First-principles data

hexagonal GaN, F-P pair (Fᵢ–P_N), charge state +1, Cs symmetry
functional: PBEsol at r2SCAN's lattice
bond length F-P (at the defect): 1.691 Å

β-Si3N4 (P63/m), P on Si's site next to a vacancy of N, on the N site with 3 Si neighbours at a mean 1.74 Å, net spin 0 μB at charge -2 and 1 μB at charge -3
functional: HSE06 hybrid DFT
remark: it has rearranged away from the named sites; such values missed their lab check
emission width at 0 K (hole capture at charge -3): 0.45 eV

pristine Ir(111), gain peak (mostly the symmetric C-H stretch of CH3 bonded to C) in the infrared difference spectrum (after less before, reacting groups only, field normal to the surface, 20 cm-1 line width) of the step ZnEt2 → ZnEt* + Et*, cell covering 1.0 square nanometres
functional: r2SCAN+rVV10
remark: not checked against measurements; noisy force constants; the product may have lower forms
infrared intensity gained (per cell, as that of one line of the same height): 2.8 km/mol

amorphous GeS2, reaction S-S + H2O → S-OH + H-S of one molecule with one S-S bond, at the bond with the lowest transition state found
functional: r2SCAN+rVV10
remark: barely checked against measurements; a learned potential made the glass; probably about 0.2 eV too low, to judge by coupled cluster on molecules
activation barrier (from the molecule's lowest state beside the bond): 2.11 eV